DFT results

## LaAcO3 in P-3m1, temperature: 300
Boltzmann equation in PET-MAD, on a structure that the potential relaxed and DFT didn't results
isotropic average of the lattice thermal conductivity κ_l at 300 K from MLP-based BTE calculations: 2.99 W m⁻¹ K⁻¹
κ_ph at 300 K along the most thermally conductive direction, from the BTE using a machine learning potential (MLP): 3.27 W m⁻¹ K⁻¹
lattice thermal conductivity along the least conductive direction at 300 K (BTE, machine-learned potential): 2.44 W m⁻¹ K⁻¹
highest-to-lowest directional ratio of lattice thermal conductivity κ_l at 300 K obtained by solving the BTE with a machine learning potential (MLP): 1.34
isotopically pure mean κ_L at 300 K (MLIP, BTE): 3.00 W m⁻¹ K⁻¹
avg. phonon linewidth/frequency (300 K, BTE, ML potential): 3.4 %

## trigonal CdCa₂Br₆ in No. 162, temperature: 300
Boltzmann equation in PET-MAD, on a structure that the potential relaxed and DFT didn't results
isotropic average of the lattice thermal conductivity κ_l at 300 K from MLP-based BTE calculations: 0.99 W m⁻¹ K⁻¹
κ_ph at 300 K along the most thermally conductive direction, from the BTE using a machine learning potential (MLP): 1.01 W m⁻¹ K⁻¹
lattice thermal conductivity along the least conductive direction at 300 K (BTE, machine-learned potential): 0.98 W m⁻¹ K⁻¹
highest-to-lowest directional ratio of lattice thermal conductivity κ_l at 300 K obtained by solving the BTE with a machine learning potential (MLP): 1.03
isotopically pure mean κ_L at 300 K (MLIP, BTE): 0.99 W m⁻¹ K⁻¹
avg. phonon linewidth/frequency (300 K, BTE, ML potential): 4.3 %